First-principles data

Q: What does MACE-MPA-0 (machine-learned potential) give for AuNaK2O (#123)?
A: The single-crystal elastic constant C44 is 15.25 GPa, the polycrystalline Poisson's ratio ν (Hill average) is 0.253, the v_L (polycrystal) is 3.314 km/s, the aggregate shear-wave velocity V_S is 1.907 km/s and the Debye temperature derived from elastic moduli is 211.5 K.

Q: What does DFT (PBEsol) give for NbB4 (#194)?
A: The mean atomic volume is 8.7 Å³ per atom.

Task: estimate the DFT (PBEsol) result for AsNO (#9).
Answer: mean atomic volume 15.0 Å³ per atom

Q: What does DD-RSH-CAM give for HfAu2BaSe3S (#1)?
A: The computed bandgap is 1.79 eV.

Task: estimate the hybrid DFT (HSE06) result for In2Ga3BN6 (Pmm2).
Answer: computed bandgap 1.78 eV

Q: What does DFT (PBEsol) give for MoRu5Al4 (P4/mmm)?
A: The wavenumber of the lowest-lying optical phonon at the Brillouin zone centre (negative if imaginary) is 81.10 cm^-1.

Task: estimate the SevenNet-l3i5 (machine-learned potential) result for MgIn2 (#140).
Answer: single-crystal elastic constant C44 8.38 GPa, polycrystalline Poisson's ratio ν (Hill average) 0.396, v_L (polycrystal) 2.759 km/s, aggregate shear-wave velocity V_S 1.144 km/s and Debye temperature derived from elastic moduli 130.8 K

Q: What does DFT (r2SCAN) give for Sc4PN3 (Pm-3m)?
A: The mean atomic volume is 13.3 Å³ per atom.